Computed values

Si replacing Al at the coincidence interface between Al3Sc(111) and Ti(0001), one solute atom per 0.87 nm², matched at 1:4 surface cells, rotated by 0°, Ti strained by -1.6% and -1.6%
functional: PBEsol
remark: the same calculation in r2SCAN missed its lab check; an idealized interface, with no sites tried inside the Ti; a lower structure may exist; a lower, rearranged form isn't counted; the conductor would break within itself first
Rice-Wang strengthening energy per solute atom (positive = strengthening, negative = embrittling), solute remaining on the Al3Sc surface: -0.04 eV

interstitial F at the metastable form of the coincidence interface of Al-terminated θ-CuAl2(001) with Ta-terminated WC-type TaN(0001), one solute atom per 1.08 nm², matched at 3:15 surface cells, rotated by 15°, TaN strained by 0.1% and -3.7%
functional: r2SCAN
remark: this method missed its lab check; an idealized interface, with no sites tried inside the TaN; the clean interface may be only metastable; the host has moments that may be an artifact; the conductor would break within itself first; the fracture surfaces are metastable
Rice-Wang strengthening energy per solute atom (positive = strengthening, negative = embrittling), solute remaining on the TaN surface: -1.09 eV
change in work of separation per unit area, solute on the TaN fracture surface: -0.16 J m-2

interstitial N at the coincidence interface of NiAl(110) with bcc Ta(110), one solute atom per 0.70 nm², matched at 2:3 surface cells, rotated by 0°, Ta strained by 0.1% and 0.1%
functional: r2SCAN
remark: this method missed its lab check; an idealized interface, with no sites tried inside the Ta; the conductor would break within itself first
Rice-Wang strengthening energy per solute atom (positive = strengthening, negative = embrittling), solute remaining on the NiAl surface: 2.27 eV
change in work of separation per unit area, solute on the NiAl fracture surface: 0.52 J m-2

rhenium at the coincidence-lattice interface between Mo(110) and bcc Ta(110), one solute atom per 0.63 nm², matched at 9:8 surface cells, rotated by 19.5°, Ta strained by 1.1% and 1.1%
functional: RPBE
remark: the same calculation in r2SCAN missed its lab check; an idealized interface, with no sites tried inside the Ta; an atom of the conductor has entered the other material
solute-induced change in the work of separation per solute atom in the Rice-Wang model, solute on the Mo side after fracture (negative = embrittling): 0.28 eV